First-principles data

Formula, Case, Method, Remark, Result
F-covered amorphous SiO2 (4.1 F atoms/nm²), "etch step (*O)SiF3 + CF3(g) → *O• + SiF3(CF3)(g) (CF3• breaking the last Si-O back bond, from the Si side; once the site has reacted with 1 HF), bonded neighbors of one Si in the initial state: F (1.56 Å), F (1.56 Å), F (1.57 Å), O (1.60 Å), lateral cell area 1.45 nm²", HSE06-D3(BJ)//r2SCAN+rVV10 with a CCSD(T) cluster correction, "this method missed its lab check on barriers; one patch of a glass that a learned potential made; one site of one small amorphous model; semilocal DFT tends to lower or remove radicals' barriers; the surface is metastable, as it has a lower form", "activation barrier (from the adsorbed state) 3.10 eV; transition-state energy (relative to the separated reactants) 2.84 eV; reverse barrier (from the adsorbed products) 0.34 eV; overall barrier (largest rise from any state to a later one, desorption included) 3.10 eV"
Ge(110):H (1 H per top Ge), "etch step (*Ge)(*GeH)2Ge(OH) + H2O(g) → (*Ge)(*GeH)Ge(OH)2 + *GeH2 (H2O breaking the Ge-Ge chain bond), 1.36 nm² supercell", HSE06-D3(BJ)//r2SCAN+rVV10, r2SCAN+rVV10 missed its lab check on barriers, activation barrier (from the adsorbed state) 2.22 eV; transition-state energy (relative to the separated reactants) 1.88 eV; reverse barrier 0.90 eV